Simulation summary

* zirconium boride (ZrB2) [P6/mmm, no. 191], bound Cl–vacancy pair, with the vacancy on the Zr site,, Cl next to 4 B and 2 Zr: RPBE on rescaled r2SCAN geometries (remark: not checked against measurements) binding energy of interstitial chlorine to the vacancy excluding ZPE (positive for attraction) 7.05 eV, zero-point-corrected vacancy binding energy E_bind of interstitial Cl (ZPE from r2SCAN, positive when binding is favorable) 7.10 eV
* HfN [Fm-3m], Cl trapped at a vacancy of N, Cl next to 6 Hf and 12 N: r2SCAN (remark: not checked against measurements; the small cell strains the interstitial, raising its energy) binding energy of interstitial chlorine to the vacancy excluding ZPE (positive for attraction) 5.23 eV, binding energy Eb between the vacancy and the Cl interstitial (zero-point vibrations included, positive if binding is favourable) 5.23 eV